Calculated properties

According to r2SCAN on r2SCAN+rVV10 geometries, a free-standing (011) film of 5 cation layers cut from polar orthorhombic (Pmn21) HfO2 (indexed on a 3.4 × 5.1 × 3.8 Å cell, with 1 × (OH⁻ added on the positive face and H⁺ added on the negative face) per 43 Å² cell, faces named by its polarization as cut) (remark: not checked against measurements; the film left that phase as it relaxed, and what it became depends on the search; sensitive to the arrangement of H) has a ΔE<sub>vac</sub> (P+ surface minus P− surface) of -1.17 eV.
According to r2SCAN+rVV10, a freestanding (011)-oriented ZrO<sub>2</sub> thin film 8 cation layers thick, cut from the ferroelectric orthorhombic Pca2_1 phase (bulk P along [001], NH-substituted surfaces (3 O replaced per 38 Å² on each)) (remark: not checked against measurements; it may have no barrier to the lower form; sensitive to the arrangement of H; only metastable) has a ΔE<sub>vac</sub> (P+ surface minus P− surface) of -1.02 eV.
At the LDA on r2SCAN+rVV10 geometries level, a freestanding (111)-oriented Hf<sub>0.5</sub>Zr<sub>0.5</sub>O<sub>2</sub> thin film 5 cation layers thick, cut from the ferroelectric orthorhombic Pca2_1 phase (P ∥ c, alternating Hf/Zr planes, 1 NH<sub>3</sub>(ads)/45 Å² on each face) (remark: not checked against measurements; sensitive to the arrangement of H) shows a ΔE<sub>vac</sub> (P+ surface minus P− surface) of -1.40 eV.
According to r2SCAN on r2SCAN+rVV10 geometries, an unsupported w-GaN(0001) film (P6_3mc, 10 cation layers) (3 H⁺ on the negative surface balanced by as many OH⁻ on the positive surface, adsorbed in a 35 Å² (2×2) cell) (remark: not checked against measurements; sensitive to the arrangement of H) has a ΔE<sub>vac</sub> (P+ surface minus P− surface) of 3.11 eV.